gas-phase dissociative electron attachment e⁻ + Si(nPr) → Si⁻ + nPr by PBE0-D3(BJ)//ωB97X-D3(BJ) (remark: not checked against measurements) -> thermochemical threshold energy at 0 K 1.36 eV
Ta-decorated Σ7(321)/[-111] STGB in bcc-Mo, Mo-site substitution, solute areal density 2.69 nm⁻² by r2SCAN + Landauer transport (remark: this method missed its lab check on pure metals' clean boundaries; may not be converged) -> specific resistance added to the clean boundary's 0.065 fΩ m², specific resistance 0.832 fΩ m², mean electron reflection probability 49.8 %, Landauer conductance per area 0.5981 ×10¹⁵ S/m²
free-standing (0001)-cut membrane of corundum-structured Al2O3 (R-3c) comprising 8 cationic layers, top and bottom surfaces each with 1 H2O added per 20 Å², Miller indices of the 4.8 × 4.8 × 13.0 Å cell by r2SCAN+rVV10 (remark: not checked against measurements) -> change from the bulk in the spacing between cation layers 1 and 2 (counted from the surface, mean of both faces) -7.7 %, change from the bulk in the spacing between cation layers 2 and 3 (counted from the surface, mean of both faces) 2.4 %, change from the bulk in the spacing between cation layers 3 and 4 (counted from the surface, mean of both faces) -0.2 %, change from the bulk in the spacing between cation layers 4 and 5 (counted from the surface, mean of both faces) -0.1 %
fcc rhodium (001) junction containing 6.9 chlorine atoms per square nanometre at the interface, stack given from the bottom upwards, close-packed rows aligned by r²SCAN (remark: an idealized interface) -> mean Bader charge of the interlayer's Cl atoms -0.43 e, shortest Cl-Rh distance 2.34 Å
amorphous InGaZnO4 of low density (5.24 g/cm³), O atom (bonded to 1 In and 2 Zn; 3.88 Å from the defect) at an O vacancy holding one H (charge +1; as H on metal; the missing O was bonded to 2 In and 2 Zn; nearest metals In at 2.2 Å, Zn at 2.3 Å, Zn at 3.2 Å, In at 3.3 Å and Ga at 3.5 Å) by r²SCAN (remark: not checked against measurements; a learned potential made the glass; includes a lasting rearrangement of the glass; without the cell's charged background, about 0.2 eV higher per unit of positive charge; with the core hole its sign may differ) -> initial-state O 1s binding-energy shift (relative to its element's mean in the defect-free film) -0.26 eV, initial-state O 1s binding-energy shift (relative to the same atom without the defect) 0.49 eV
Pt2Al3 (P-3m1), off-center Cl on Pt's site by LAK + defect scattering theory (remark: not checked against measurements) -> residual resistivity in the dilute limit (averaged over directions) 35.4 μΩ cm per at.%
zirconium nitride (Fm-3m, no. 225), chlorine trapped by the nitrogen vacancy, Cl coordinated by 6 Zr and 12 N, vacancy formation energy included, Cl referenced to Cl2 gas and removed N to elemental N by r²SCAN (remark: not checked against measurements) -> solution energy (without zero-point energy) 4.29 eV, solution energy (with zero-point energy) 4.33 eV
zincblende SiGe, Pt incorporated on the Si sublattice, alloy with ordered site occupancies, energetically preferred defect structure taken separately for each charge by HSE06 (remark: the spin is unsure; not checked against measurements) -> relaxation volume (charge -1, Fermi level at the valence band top) 1.2 Å³, relaxation volume (charge -1, Fermi level at the conduction band bottom) 4.0 Å³, slope of the formation energy with tensile biaxial strain in the (001) plane (charge -1, Fermi level at the valence band top, minimum over orientations) -127 meV/%, slope of the formation energy with tensile biaxial strain in the (001) plane (charge -1, Fermi level at the valence band top, maximum over orientations) 51 meV/%, slope of the formation energy with tensile strain under uniaxial stress along [110] (charge -1, Fermi level at the valence band top, minimum over orientations) -109 meV/%, slope of the formation energy with tensile strain under uniaxial stress along [110] (charge -1, Fermi level at the valence band top, maximum over orientations) 25 meV/%
sublimation 1/2 Al2(C8H15N2)2(Me)4(s) → AlC10H21N2(g) (C8H15N2 has SMILES CC(C)(C)N=C1CCC[N-]1), molecular solid, P21/c, 4 f.u. per primitive cell by PBE0-D4//rev-vdW-DF2 (remark: the same calculation in rev-vdW-DF2 missed its lab check on differences between like compounds) -> static sublimation energy (no vibrations) 107.5 kJ/mol, sublimation enthalpy at 298 K (estimated as the static energy minus 2RT) 102.6 kJ/mol
FSG (SiOF) with 7 at.% F (modeled as Si36F8O68), reaction Si-O + H2 → Si-H + H-O of one molecule with one Si-O bond, for one representative 1.62 Å Si–O bond, attacked Si coordinated by 4 O, leaving O by 2 Si, Si–O–Si angle 142° by transition-state theory on r2SCAN+rVV10 (remark: not checked against measurements; the glass is a bond-switching model; may be several orders of magnitude too high; no tunnelling or back reaction) -> log10 of the rate constant in s⁻¹ (once the molecule is beside the bond, 25 °C) -37.8, log10 of the rate per bond in s⁻¹ (in equilibrium with the gas at 1 bar, 25 °C) -38.8
gaseous IrHCl⁻, anion of: chlorohydridoiridium by ωB97M-V//ωB97X-D3(BJ) -> ground-state spin multiplicity 3
gaseous B(GeH3)Cl2 by PBE0-D3(BJ) -> B-Ge distance (centre to ligand) 2.059 Å, B-Cl distance (centre to ligand) 1.742 Å, intrinsic atomic orbital charge on the central B -0.03 e, Bader charge on the central B 1.22 e
bixbyite indium oxide (Ia-3, no. 206), Sc incorporated on the In sublattice, charge +1, spin 1/2, on the In site with 6 O at a mean 2.19 Å, about C1 symmetry, nucleus: In with 6 O at 2.12 to 2.21 Å, 2.21 Å from the atom with the most spin by HSE06 (remark: the isotropic part lacks core polarization) -> principal ¹¹⁵In hyperfine value (smallest in size) -125 MHz, principal ¹¹⁵In hyperfine value (middle in size) -126 MHz, principal ¹¹⁵In hyperfine value (largest in size) -137 MHz
gaseous AlH(NH2), name: amidohydridoaluminium by binary-encounter-Bethe (BEB) theory on Hartree-Fock orbitals with an ωB97M-V threshold (remark: not checked against measurements) -> total electron-impact ionization cross section at 8 eV 0.0892 Å², total electron-impact ionization cross section at 10 eV 0.538 Å², total electron-impact ionization cross section at 12 eV 1.03 Å², total electron-impact ionization cross section at 15 eV 2.01 Å², total electron-impact ionization cross section at 20 eV 3.50 Å², total electron-impact ionization cross section at 30 eV 5.31 Å²
metal-insulator-metal stack (amorphous Al2O3, Mo(110) electrodes, O excess of 6.2 atoms/nm²), Mo atom (bonded to 2 O at 2.06 to 2.23 Å and 7 Mo at 2.60 to 3.25 Å; 2.9 Å from the defect's centre; in the electrode's outer plane) at a Mo vacancy (0.3 Å outside the electrode's outer plane) in a stack by LAK ΔSCF on r2SCAN geometries (remark: atoms' shifts narrowly missed their lab check; one small model of the interface; the stack has a lower, rebuilt form) -> core-level Mo 3d5/2 binding energy (from the Fermi level, calibrated to one measured line) 228.16 eV, core-level Mo 3d binding-energy shift (relative to the mean line inside the electrode without the defect) 0.04 eV
gas-phase ligand exchange Mo(CH2CHCH2)Cp(CO)2 + Al(CH3)3 → Mo(CH2CHCH2)(CH3)(CO)2 + Al(CH3)2Cp by transition-state theory with Eckart tunneling on ωB97M-V//ωB97X-D3(BJ) (remark: not checked against measurements) -> log10 of the reaction probability per collision (100 °C, high-pressure limit) -28.9, log10 of the reaction probability per collision (200 °C, high-pressure limit) -23.4, log10 of the reaction probability per collision (300 °C, high-pressure limit) -20.4, log10 of the reaction probability per collision (400 °C, high-pressure limit) -18.2